Simulation summary

trigonal indium gallium aluminum arsenide (InGaAlAs3) (space group P3m1) by PET-MAD-S 1.6 (machine-learned potential) -> B0 62 GPa
hcp nickel by PET-OMat-S (machine-learned potential) -> B0 204 GPa [measured: Ni (fcc, Fm-3m): bulk modulus = 186 GPa]